## Mg2BeAsN (P4/mmm)
r²SCAN results
calculated band gap: 0.00 eV

## Sr3AsCl3 (Pm-3m)
HSE results
calculated band gap: 2.48 eV

## RbSeO2F (P31)
DD-RSH-CAM with spin-orbit coupling results
calculated band gap: 6.81 eV

## NaIrB (P4/nmm)
r²SCAN results
calculated band gap: 0.00 eV

## SbOI (P4/nmm)
HSE06 with spin-orbit coupling results
calculated band gap: 1.71 eV

## NO2Cl (Pmmn)
HSE results
calculated band gap: 4.45 eV

## Lu3AlO6 (R-3)
HSE results
calculated band gap: 6.13 eV

## ScPdAs (F-43m)
HSE results
calculated band gap: 0.77 eV

## cubic perovskite CsSrF3
HSE results
calculated band gap: 8.39 eV

## CsClF2 (Pnma)
HSE results
calculated band gap: 5.98 eV

## ScZn3P3 (R3m)
r²SCAN results
calculated band gap: 0.22 eV

## chalcopyrite MgSiN2 (I-42d)
evGW0 results
calculated band gap: 5.70 eV
experiment: MgSiN2 (Pna21): band gap = 5.6 eV (X-ray emission and absorption)